According to HSE06, the C_Si–H complex near the interface between SiO₂ and the polar faces of 4H-SiC (0.8 Å into the 4H-SiC from interface 1, the Si face, (0001), of 4H-SiC against SiO2) (remark: one site in one model; shallow levels aren't counted; the passivant doesn't stay bonded at the defect; includes a wider rearrangement of the stack; its depth differs with its charge) has a stable charge state at the VBM of 4H-SiC of 3 e and a stable charge state at the CBM of 4H-SiC of -1 e.